DFT results

| Crystal | Space group | Theory | Polaron effective mass mp* (holes) [m_e] |
|---|---|---|---|
| ZnBeS2 | I-42d | r2SCAN | 0.99 |
| AgInTeSe | I2_12_12_1 | r2SCAN+rVV10 and r2SCAN | 0.42 |
| ordered Cd0.8Zn0.2Se | R3m | r2SCAN+rVV10 and r2SCAN | 0.85 |
| Mg3In2Se6 | R3 | r2SCAN+rVV10 and r2SCAN | 1.6 |
| NaPt2Se3 | P6_3mc | r2SCAN | 2.3 |
| Y4OsBr4 | C2/c | r2SCAN+rVV10 and r2SCAN | 5.0 |
| PdP2 | C2/c | r2SCAN | 0.73 |
| Ba2YGaS5 | Cmc2_1 | r2SCAN+rVV10 and r2SCAN | 2.1 |
| HgCd2S3 | Cmc2_1 | r2SCAN+rVV10 and r2SCAN | 1.3 |
| Ca3AsN | Pnma | r2SCAN | 0.60 |
| ScNbSi2O8 | I-4m2 | r2SCAN | 6.9 |
| Zn2Ge2AsP3 | C2 | r2SCAN | 0.36 |